Calculated properties

1. Mn5CuGe2 in Amm2, #38: DFT-HSE06 (remark: doubtful) energy relative to the composition-weighted average of Mn3Ge and Cu3Ge in their P63/mmc forms -18.47 meV per atom